At the rev-vdW-DF2 level, the band of the scissor of SiH2 bonded to N and O (one mode per cell) at the reacting site after the step O-SiMe3* + SiH2(NEt2)2 → O-SiH2(NEt2)* + SiMe3(NEt2) (earlier: SiMe3(NMe2) binds at O-H and loses NMe2 as HNMe2) on OH-terminated α-cristobalite SiO2(101) with 4.9 single Si-OH groups per nm² (cell area 1.6 nm²) (remark: not checked against measurements; the product may have lower forms) shows an infrared intensity (per cell, field normal to the surface) of 2.0 km/mol. According to r2SCAN+rVV10, the band of the N-C stretch of CH3 bonded to N (one mode per cell) at the reacting site after the step NMe2* → NMe* + CH3* (earlier: NMe2 is adsorbed alone) on bare Mo(110) surface (cell area 1.1 nm²) (remark: not checked against measurements; the product may have lower forms) has an infrared intensity (per cell, field normal to the surface) of 14 km/mol. According to rev-vdW-DF2, the band of the Ge-S stretch of SH bonded to Ge (2 modes per cell) at the reacting site before the step S-H* + HfCl4 → S-HfCl3* + HCl on (SH + H)/Ge(100)-(2×1) with one pair on every dimer and all pairs oriented alike along the row (cell area 1.3 nm²) (remark: not checked against measurements) has an infrared intensity (per cell, field normal to the surface) of 9.4 km/mol. At the DFT (PBEsol) level, the band of the symmetric Sn-H stretch of SnH3 bonded to Si (one mode per cell) at the reacting site after the step SnH4(g) → SnH3* + H* (at two bonded surface atoms (bare Si and bare Si)) on Si(110) with adsorbed H covering the rest of the surface (cell area 1.3 nm²) (remark: not checked against measurements; the product may have lower forms; rough, from few k-points) shows an infrared intensity (per cell, summed over both in-plane directions) of 1.5 km/mol. At the DFT (PBEsol) level, the band of the bend of NH bonded to two Si (one mode per cell) at the reacting site before the step N-HfCl3* + N2H4 → N-HfCl2(NHNH2)* + HCl (earlier: HfCl4 binds at N-H and loses Cl as HCl) on β-Si3N4(0001) with 6.0 NH2 and 6.0 NH per nm² (1.5 nm² cell) (remark: not checked against measurements; rough, from few k-points) shows an infrared intensity (per cell, summed over both in-plane directions) of 160 km/mol. According to DFT (PBEsol), the band of the Si-O stretch of O bonded to Ga and Si (one mode per cell) at the reacting site after the step O-H* + Si2Cl6 → O-Si(SiCl3)Cl2* + HCl (SiCl3 = trichlorosilyl) on amorphous InGaZnO4 surface model (OH coverage = 6.9 nm⁻²) (cell area 1.2 nm²) (remark: not checked against measurements; one small patch, and a learned potential made the glass; the product may have lower forms; rough, from few k-points) has an infrared intensity (per cell, summed over both in-plane directions) of 460 km/mol. At the DFT (PBEsol) level, the band of the scissor of NH2 bonded to Ga (2 modes per cell) at the reacting site before the step N-H* + SiMe3(NMe2) → N-SiMe3* + HNMe2 on GaN(10-10), with one NH2 on each top Ga and one H on each top N (1.0 nm² cell) (remark: not checked against measurements; rough, from few k-points) shows an infrared intensity (per cell, summed over both in-plane directions) of 3.0 km/mol. At the rev-vdW-DF2 level, the band of the scissor of CH2 bonded to Al and C (2 modes per cell) at the reacting site after the step O-H* + AlEt3 → O-AlEt2* + C2H6 on hydroxylated (-111) surface of monoclinic HfO2 with 2.3 terminal OH/nm² and 2.3 bridging OH/nm² (cell area 1.3 nm²) (remark: not checked against measurements; the product may have lower forms) shows an infrared intensity (per cell, field normal to the surface) of 4.4 km/mol.